{"formula": "monoclinic AlNaP2Se6", "sg": "C2", "case": "two-dimensional (2D) nanosheet, number of layers: 2", "xc": "HSE06+D3", "computed minimum direct band gap [eV]": 3.148}
{"formula": "Sr2ZnGeN", "sg": "P21/m", "case": "(010) surface, 7.5 Å film", "xc": "HISS", "remark": "doubtful", "computed minimum direct band gap [eV]": 0.303}
{"formula": "rhombohedral CsLuTe2", "sg": "R-3m", "xc": "HSE06", "computed minimum direct band gap [eV]": 2.717}
{"formula": "(001) monoclinic CsF2Tl surface", "sg": "C2/m", "case": "10.8 Å slab", "xc": "HSE06", "computed minimum direct band gap [eV]": 4.835}
{"formula": "(11-20) rhombohedral ordered Cd0.8Zn0.2S0.2Te0.8 surface", "sg": "R3m", "case": "4.4 Å slab", "xc": "PBEsol", "computed minimum direct band gap [eV]": 2.050}
{"formula": "CaCuBi", "sg": "P63mc", "case": "(10-10) surface, 4.0 Å film", "xc": "HSE12+SOC", "computed minimum direct band gap [eV]": 1.036}
{"formula": "(11-20) trigonal CdPb2STe2 surface", "sg": "P-3m1", "case": "4.3 Å slab", "xc": "HSE06", "computed minimum direct band gap [eV]": 1.987}
{"formula": "Sr3Cd2P4", "sg": "C2/m", "case": "(010) surface, 8.6 Å film", "xc": "HSE06", "computed minimum direct band gap [eV]": 0.782}